Simulation summary

formula, symmetry, method, result
KAsSe2, "Cc, #9", r²SCAN+rVV10, elastic constant C46 0.8 GPa
Y2NiIr, "P2_1/m, #11", r2SCAN, DOS(E_F) (with SOC) 0.53 per eV per atom; atomization energy per atom with SOC 5.43 eV atom⁻¹
Mg4Ag3Ga2, "C2/m, #12", r2SCAN, colour parameter L* 89; CIELAB red-green coordinate a* 1; b* (CIELAB color) -1; metric chroma C*_ab 1
Ag5Cl5F2, "C2/m, #12", r2SCAN, d ln M/d ln V 0.73; modulus of hydrostatic compression 24.3 GPa